Simulation summary

compound; symmetry; case; functional; residual resistivity ρ_0 [micro-ohm cm]; residual electrical resistivity normalized by defect concentration [μΩ cm per % of sites]
cubic Rh (elemental rhodium); Fm3̄m, cubic; Mo randomly substituted for Rh, 2.9 defects per 100 lattice sites, static lattice, directionally averaged; PBEsol + Kubo-Greenwood; 6.1; 2.1